compound & symmetry & system & functional & surface energy [J/m2] \\
\hline
La$_2$CoGaO$_6$ (lanthanum cobalt gallium oxide) & R$\bar{3}$, rhombohedral & (10$\bar{1}$4)-oriented surface, no spin & r2SCAN+U & 1.39 \\